Calculated properties

When monoclinic In₂Ag₄Ca₃ in C2/m (uniaxial [100] strain of +2.4%) is calculated with DFT-r2SCAN, the density of states within about 0.2 eV of the Fermi level is 0.545 states/eV per atom, the energy relative to the unstrained cell is 1.720 meV/atom and the uniaxial stress, positive in tension is 0.790 GPa.

We ran DFT-HSE06 on trigonal HgZnMg₄As₄ in P3m1 (uniaxial [0001] strain of -4.5%) and found that its volume is 20.3 Å³/atom.

We ran DFT-PBEsol on tetragonal GdSbO₄ in I4₁/a and found that its volume is 12.8 Å³/atom.

We ran DFT (LDA) on InGa2NAsP in Pm (Pm order with 67% unlike pairs) (remark: doubtful: it includes the strain energy of another functional's geometry) and found that its energy of formation is -0.31 eV/atom.

We ran r²SCAN0 on monoclinic Al₂Mg₃P₄ in C2/c and found that its calculated band gap is 2.87 eV.

We ran DFT-PBEsol on MoAl2 in I4/mmm and found that its volume is 15.1 Å³/atom.

When In2Ga2P3Sb in Cm (+3% biaxial strain in the (010) plane) is calculated with DFT-PBEsol, the lattice constant a is 14.17 Å, the lattice constant b is 4.008 Å, the lattice constant c is 7.359 Å, the density is 4.709 g/cm³, the mean distance to the nearest neighbour is 2.499 Å and the shortest distance from In to its first shell of neighbours is 2.527 Å.

We ran DFT-PBEsol on tetragonal PtPd₂V₃ in P4/mmm (uniaxial [110] strain of +0.8%) and found that its volume is 13.7 Å³/atom.

We ran DFT-r2SCAN on cubic ReRb₂Cl₆ in Fm3̄m (lattice fixed to that of K₂ReCl₆) and found that its net moment is 0.33 μB/atom.

When tetragonal Al₄GaN₅ in I4̄ (uniaxial [110] strain of +3%) is calculated with DFT-PBEsol, the energy relative to the unstrained cell is 7.155 meV/atom and the uniaxial stress, positive in tension is 7.352 GPa.

We ran rev-vdW-DF2 on orthorhombic BiLi₂SbS₂Cl₄ in Amm2 and found that its onset of strong absorption (10 per μm) is 2.898 eV, its reflectance at 589 nm is 24.64 %, its refractive index at 589 nm is 2.971, its extinction coefficient at 589 nm is 0.031, its refractive index at 193 nm is 0.851 and its extinction coefficient at 193 nm is 1.441.

When AlAsS2 in P2/c is calculated with DFT (LDA), the calculated band gap is 0.00 eV.

We ran mBEEF on orthorhombic Pt₂B in Pnnm and found that its density of states within about 0.2 eV of the Fermi level is 0.245 states/eV per atom.

When orthorhombic TiZr₂NbN₂ in Amm2 is calculated with mBEEF, the reflectance at 589 nm is 50.56 %, the refractive index at 589 nm is 3.281, the extinction coefficient at 589 nm is 2.867, the refractive index at 193 nm is 1.813 and the extinction coefficient at 193 nm is 2.251.

We ran rev-vdW-DF2 on tetragonal Sn₄LiNaCl₁₀ in I422 and found that its mean electron mass is 0.58 m_e.

When tetragonal Ga₅NiLu in P4/mmm is calculated with DFT-HSE06, the volume is 16.9 Å³/atom.